DFT results

* amorphous SiO₂ with 4.1 OH groups/nm², C atom (in C7H11NZr; bonded to 3 H and N; one of 2 alike) of the adsorbed product of the step O-H* + O-Zr(C5H5)(NMe2)2* → (O)2Zr(C5H5)(NMe2)* + HNMe2 (earlier: ZrCp(NMe2)3 binds at O-H and loses NMe2 as HNMe2), surface coverage 0.69 nm⁻²: HSE06 ΔSCF on r²SCAN+rVV10 geometries (remark: its lab check passed, but had no case like this; one small patch, and a learned potential made the glass; the surface is metastable, as it has a lower form; the product may have lower forms) C 1s binding energy (referenced to the vacuum level of the adsorbate-free surface, calibrated to one measured line) 291.32 eV
* decomposition of adsorbed Ti(CH₃CH(CH₂)CH₃)I3 into adsorbed TiI₃ and adsorbed CH₃CH(CH₂)CH₃ on the Al-terminated (110) surface of Al₃Ti: harmonic transition-state theory on r²SCAN+rVV10//rev-vdW-DF2 (remark: the same calculation in rev-vdW-DF2 missed its lab check on barriers; may include the slab's own magnetism; the program warned about an electronic state) log10(k1/s⁻¹), forward step, T = 200 °C 8.3, log10(k1/s⁻¹), forward step, T = 300 °C 9.1, log10(k1/s⁻¹), forward step, T = 400 °C 9.6, 300 °C reverse rate constant per site at unit coverages, log10(k/s⁻¹) 7.9
* Si₀.₅Ge₀.₅ (100) (2x1, H termination, 1 H/dimer atom), reaction Si-H* + Hf(NEtMe)4 → Si-Hf(NEtMe)3* + HNEtMe (ligand exchange on a hydrogen-ended surface), 1.22 nm² supercell: r²SCAN+rVV10 (remark: one random arrangement of the alloy) d(H–N) at the TS (bond formed) 1.34 Å, d(Hf–Si) at the TS (bond formed) 4.47 Å, transition-state interatomic distance of the Si–H bond broken in the reaction 1.81 Å, transition-state interatomic distance of the Hf–N bond broken in the reaction 2.18 Å, minimum possible magnitude of the imaginary frequency at the saddle point 948 1/cm
* pseudomorphic Ag on clean TiN(100): PBEsol (remark: the same calculation in r2SCAN+rVV10 missed its lab check on wetting) differential formation energy per atom of monolayer 1, unstrained bulk metal reference (wetting if negative) 0.68 eV, formation energy per atom of monolayer 2 relative to the unstrained bulk metal -0.06 eV, formation energy per atom of monolayer 3 relative to the unstrained bulk metal -0.08 eV, first-monolayer wetting energy per unit area relative to the bulk metal (negative = wetting) 1.23 J m⁻², cohesive energy per atom of the first monolayer on the substrate, including film–substrate bonding, vs. free atoms (positive = bound) 2.41 eV
* substitutional Sb at the Ta site 0.8 Å below the Si-terminated TaSi₂(101̄2) surface, Sb displaced from the lattice site after relaxation: r²SCAN+rVV10 on rescaled rev-vdW-DF2 geometries (remark: the same calculation in rev-vdW-DF2 missed its lab check on pure metals; metastable, as the impurity lies lower away from the site) substitution energy of Sb for Ta (Sb referenced to gas-phase SbH₃ minus 3/2 H₂, Ta to solid Ta) 0.54 eV
* amorphous phase of In-Ga-Zn-O with 1:1:4 cation stoichiometry, O atom (neighbours Ga at 1.86 Å (which has 4 O), Zn at 2.06 Å (5 O), Zn at 2.07 Å (4 O), Zn at 2.08 Å (4 O); 2.87 Å from the defect) at an O vacancy (charge +1; the missing O was bonded to 3 Zn; nearest metals Zn at 1.9 Å, Zn at 1.9 Å, Zn at 2.5 Å, Zn at 3.0 Å and Zn at 3.0 Å): HSE06 on r²SCAN geometries (remark: not checked against measurements; a learned potential made the glass; it may ionize in a larger cell; this form is never the stable one in HSE06) isotropic component of the ¹⁷O hyperfine tensor -47.3 MHz, principal ¹⁷O HFCC (smallest in magnitude) -41.2 MHz, ¹⁷O hyperfine coupling Ayy (intermediate-magnitude principal value) -41.2 MHz, largest-magnitude ¹⁷O A-tensor principal component -59.6 MHz
* gaseous Ti(C5H5)(NMe2)2Cl, from the crystal with space group P21/c, 4 formula units per primitive cell: rev-vdW-DF2 μ 3.38 D, lowest vibrational frequency in the harmonic approximation 50 1/cm, average Ti–Cl bond length 2.299 Å, average Ti–N bond length 1.915 Å, average Ti–C bond length 2.391 Å
* amorphous phase of In-Ga-Zn-O with 1:3:2 cation stoichiometry, Zn atom (bonded to 4 O at 1.89 to 2.07 Å), non-defective cell, melt-quench realization 2: HSE06 on r²SCAN geometries (remark: such values missed their lab check; a learned potential made the glass) zinc-67 quadrupolar coupling C_Q 22.5 MHz
* bare Cu(111), reaction [C2H5S]* + Ru(tmm)(CO)3 → [C2H5S]Ru(tmm)(CO)2* + CO (Ru(tmm)(CO)3 = tricarbonyl(trimethylenemethane)ruthenium) at a full inhibitor layer of ethanethiol (bound by EtSH → C2H5S* + ½ H2; 6.1 per nm²), less one molecule per cell,, 1.48 nm² cell, gas at 10 Pa: transition-state theory on r²SCAN+rVV10 (remark: not checked against measurements; from a constrained structure, not a true saddle; with estimated vibrations) log10 of the net rate per site in s⁻¹ at 150 °C, ignoring competing reactions -18.5, log10 of the net rate per site in s⁻¹ at 250 °C, ignoring competing reactions -15.1, log10 of the net rate per site in s⁻¹ at 350 °C, ignoring competing reactions -12.7
* reaction RuCp2* → Ru(cyclo[CCHCHCHCH])(Cp)* + H* on Al-terminated RuAl(100) precovered with 22.3 Ru per nm², supercell area of 1.61 nm²: optB88-vdW//rev-vdW-DF2 (remark: the same calculation in rev-vdW-DF2 missed its lab check on clean surfaces' barriers; the barrier may be far too high, as the path may not begin at the reactant's lowest pose; the program warned about an electronic state; the search may have missed a lower arrangement of the layer; it binds differently on the clean surface) TS energy shift, covered minus clean surface, gas-referenced -4.59 eV
* amorphous phase of In-Ga-Zn-O with 2:2:1 cation stoichiometry, O atom (bonded to 1 In and 2 Ga; 2.90 Å from the defect) at interstitial H (charge +1; as a hydroxyl; nearest metals Ga at 2.4 Å, Zn at 2.6 Å, In at 2.7 Å, Ga at 2.8 Å and In at 2.9 Å): r2SCAN (remark: such values missed their lab check; a learned potential made the glass) ¹⁷O quadrupolar coupling constant C_Q 5.30 MHz, EFG asymmetry parameter η 0.35
* wz-AlN alloyed with P at an anion fraction of 4.17%, Al₄₈P₂N₄₆ cell at its equilibrium lattice parameters: HSE06 (remark: not checked against measurements) cell parameter a 3.136 Å, c-axis lattice constant 5.015 Å
* amorphous HfO2 with 6.7 OH per nm², reaction O-H* + HfCp2Me2 → O-Hf(C5H5)Me2* + CpH (HfCp2Me2 = bis(cyclopentadienyl)dimethylhafnium) at a full inhibitor layer of acetic acid (bound by AcOH + OH* → C2H3O2* + H2O; 6.7 per nm²), less one molecule per cell,, 1.19 nm² cell: r²SCAN+rVV10 (remark: not checked against measurements; a surface atom is drawn up, over an unknown barrier; from a constrained structure, not a true saddle; one patch of a glass that a learned potential made) ΔE‡ relative to the separated reactants 1.73 eV, activation barrier from the adsorbed state 2.46 eV, inhibitor-induced shift in transition-state energy (inhibited minus uninhibited surface, each at its best site) 1.76 eV
* *RhCl(CO)₂ + *B → *Rh(CO)₂ + *BCl on Rh(111): RPBE//rev-vdW-DF2 E_act vs. separately adsorbed reactants 0.19 eV
* gaseous TaEtCl3, name: trichloro(ethyl)tantalum: ωB97M-V//ωB97X-D3(BJ) (remark: a ground state's spin is unsure) anion relaxation energy (E_relaxed − E_neutral geometry) -0.28 eV
* hydrogenated amorphous SiC with 42 atomic percent hydrogen (simulated as Si₄₀C₄₄H₆₀), one He atom, at the saddle point, passing through a ring of 9 Si and 9 C at one cell's bottleneck, centered 1.66 Å from the nearest atom of the glass before gas insertion, closest approach He to H 1.94 Å: r²SCAN+rVV10 (remark: the glass is a bond-switching model) highest harmonic frequency of the guest (host atoms fixed) 570 1/cm, 2nd highest harmonic vibrational wavenumber of the guest in the rigid glass 320 1/cm